Task: estimate the PBEsol on HSE06 geometries result for B on Si's site next to N on O's site in α-quartz SiO2 in P3221 (charge 0, spin 1, about C1 symmetry, nucleus: O with 2 Si at 1.59 to 1.62 Å, 2.73 Å from the atom with the most spin) (remark: the ground state is unsure; HSE06, which gave the structure, may spread the hole too far).
Answer: isotropic ¹⁷O hyperfine coupling a 0.02 MHz, axial ¹⁷O hyperfine coupling b (A∥ = a + 2b) -2.93 MHz, quadrupole coupling eQVzz/h of ¹⁷O -5.06 MHz and net spin on the atom (in its Voronoi cell) 0.039 electrons